Simulation summary

Within HSEsol, a (0 1 0) slab of Sc$_2$MnRh$_3$ (Cmmm, no. 65) (t$_{film}$ = 13.1 Å) is found to have an E$_{vac}$ − E$_F$ of 3.95 eV.
Within r2SCAN+SOC, the (101) surface of Cu2PSe4 (I-42m) (4.8 Å film) is found to have an E$_{vac}$ − E$_F$ of 5.57 eV.
The Bi$_{Se}$ defect in Ta$_2$CrS$_5$Se (Cm, no. 8) (1-in-4 replacement) was studied in HSE06+D3(BJ), where its electronic density of states near the Fermi level (within about 0.4 eV) equals 0.176 states/eV per atom, its total spin magnetic moment of the cell equals 7 μ_B and its max. atomic spin moment m$_s$ equals 2.752 μ_B.
Ge substituting for Ru in Ru2B3 (P63/mmc) (1 in 16) was studied in BEEF-vdW, where its electronic density of states near the Fermi level (within about 0.4 eV) equals 0.268 states/eV per atom.